| Crystal | Symmetry | Theory | Result | measured |
|---|---|---|---|---|
| BaLu<sub>2</sub>S<sub>4</sub> | Pnma | DFT (r2SCAN) | crystal density 5.93 g/cc; E<sub>hull</sub> (compound itself excluded from the hull) -76 meV atom⁻¹; E<sub>coh</sub> per atom 5.65 eV atom⁻¹ | density 5.99 g/cm³ (CaFe2O4 type, X-ray density) |
| La<sub>3</sub>Si<sub>3</sub>Sb | P-1 | DFT (r2SCAN) | crystal density 5.29 g/cc; E<sub>hull</sub> (compound itself excluded from the hull) 64 meV atom⁻¹; E<sub>coh</sub> per atom 4.97 eV atom⁻¹; D(E<sub>F</sub>) 0.37 per eV per atom | - |
| CaTiAs<sub>2</sub> | P4/nmm | DFT (r2SCAN) | crystal density 3.98 g/cc; E<sub>coh</sub> per atom 4.12 eV atom⁻¹; D(E<sub>F</sub>) 0.07 per eV per atom | - |
| Li<sub>6</sub>Mn<sub>2</sub>ON<sub>2</sub>S | R3m | DFT (r2SCAN) | crystal density 2.92 g/cc; E<sub>hull</sub> (compound itself excluded from the hull) 112 meV atom⁻¹; E<sub>coh</sub> per atom 3.67 eV atom⁻¹ | - |
| CeNb<sub>2</sub>Sb<sub>4</sub> | P2<sub>1</sub>/m | r2SCAN+rVV10 | crystal density 7.69 g/cc; E<sub>hull</sub> (compound itself excluded from the hull) 131 meV atom⁻¹; E<sub>coh</sub> per atom 4.66 eV atom⁻¹; D(E<sub>F</sub>) 0.61 per eV per atom | - |
| Cu2SnTaTe5 | P-1 | r2SCAN+rVV10 | crystal density 6.87 g/cc; E<sub>hull</sub> (compound itself excluded from the hull) 72 meV atom⁻¹; E<sub>coh</sub> per atom 3.84 eV atom⁻¹; D(E<sub>F</sub>) 0.17 per eV per atom | - |
| PdTiO<sub>2</sub> | Pmma | r2SCAN+U | crystal density 6.18 g/cc; E<sub>hull</sub> (compound itself excluded from the hull) 106 meV atom⁻¹; D(E<sub>F</sub>) 0.34 per eV per atom | - |
| Si<sub>2</sub>O<sub>3</sub>F<sub>2</sub> | P6mm | DFT (r2SCAN) | crystal density 2.03 g/cc; E<sub>hull</sub> (compound itself excluded from the hull) 27 meV atom⁻¹; E<sub>coh</sub> per atom 5.93 eV atom⁻¹ | - |
| Hf<sub>2</sub>GeO<sub>6</sub> | P2<sub>1</sub>2<sub>1</sub>2<sub>1</sub> | r2SCAN+U | crystal density 8.92 g/cc | - |
| Mn<sub>2</sub>Sc<sub>2</sub>Se<sub>5</sub> | C2/m | r2SCAN+rVV10 | crystal density 5.00 g/cc; E<sub>hull</sub> (compound itself excluded from the hull) 9 meV atom⁻¹; E<sub>coh</sub> per atom 4.71 eV atom⁻¹ | - |
| Ba<sub>3</sub>Fe<sub>2</sub>O<sub>8</sub> | C2/m | DFT (r2SCAN) | crystal density 5.36 g/cc; E<sub>hull</sub> (compound itself excluded from the hull) 22 meV atom⁻¹; E<sub>coh</sub> per atom 5.14 eV atom⁻¹ | - |
| LiBiS<sub>2</sub> | P-3m1 | r2SCAN+rVV10 | crystal density 5.39 g/cc; E<sub>hull</sub> (compound itself excluded from the hull) 50 meV atom⁻¹; E<sub>coh</sub> per atom 3.39 eV atom⁻¹ | - |
| BaHfTe<sub>2</sub> | Pmmn | DFT (r2SCAN) | crystal density 6.67 g/cc; E<sub>hull</sub> (compound itself excluded from the hull) 74 meV atom⁻¹; E<sub>coh</sub> per atom 4.63 eV atom⁻¹; D(E<sub>F</sub>) 0.23 per eV per atom | - |
| Sb<sub>2</sub>F<sub>5</sub> | C2/c | r2SCAN+rVV10 | crystal density 4.86 g/cc; E<sub>hull</sub> (compound itself excluded from the hull) 104 meV atom⁻¹; E<sub>coh</sub> per atom 3.72 eV atom⁻¹ | - |
| CrVF8 | P-1 | r2SCAN+U | crystal density 3.16 g/cc; E<sub>hull</sub> (compound itself excluded from the hull) 3 meV atom⁻¹ | - |
| Zn<sub>2</sub>MoO<sub>5</sub> | Pnma | DFT (r2SCAN) | crystal density 4.43 g/cc; E<sub>hull</sub> (compound itself excluded from the hull) 82 meV atom⁻¹; E<sub>coh</sub> per atom 4.66 eV atom⁻¹ | - |
| LaAuS | C2/m | r2SCAN+rVV10 | crystal density 8.24 g/cc; E<sub>hull</sub> (compound itself excluded from the hull) 206 meV atom⁻¹; E<sub>coh</sub> per atom 5.24 eV atom⁻¹; D(E<sub>F</sub>) 0.29 per eV per atom | - |
| TiSnO2 | P2/m | r2SCAN+U+rVV10 | crystal density 5.53 g/cc; E<sub>hull</sub> (compound itself excluded from the hull) 70 meV atom⁻¹; D(E<sub>F</sub>) 0.17 per eV per atom | - |
| MoRh2Cu | I4/mmm | DFT (r2SCAN) | crystal density 11.15 g/cc; E<sub>hull</sub> (compound itself excluded from the hull) 54 meV atom⁻¹; E<sub>coh</sub> per atom 5.24 eV atom⁻¹; D(E<sub>F</sub>) 0.51 per eV per atom | - |
| TiNbSn<sub>2</sub> | P6/mmm | DFT (r2SCAN) | crystal density 6.81 g/cc; E<sub>hull</sub> (compound itself excluded from the hull) 69 meV atom⁻¹; E<sub>coh</sub> per atom 4.61 eV atom⁻¹; D(E<sub>F</sub>) 0.50 per eV per atom | - |
| Bi<sub>2</sub>CuInO<sub>6</sub> | P1 | r2SCAN+rVV10 | crystal density 8.77 g/cc; E<sub>hull</sub> (compound itself excluded from the hull) 92 meV atom⁻¹; E<sub>coh</sub> per atom 4.15 eV atom⁻¹ | - |
| CoGaSe<sub>3</sub> | C2/c | r2SCAN+rVV10 | crystal density 4.63 g/cc; E<sub>hull</sub> (compound itself excluded from the hull) 80 meV atom⁻¹; E<sub>coh</sub> per atom 3.67 eV atom⁻¹ | - |
| Na9Tl3NiCo7W6O32 | Cm | r2SCAN+U | crystal density 5.85 g/cc; E<sub>hull</sub> (compound itself excluded from the hull) 48 meV atom⁻¹ | - |
| BiTa<sub>2</sub>S<sub>7</sub> | P-1 | r2SCAN+rVV10 | crystal density 6.03 g/cc; E<sub>hull</sub> (compound itself excluded from the hull) 90 meV atom⁻¹; E<sub>coh</sub> per atom 4.86 eV atom⁻¹ | - |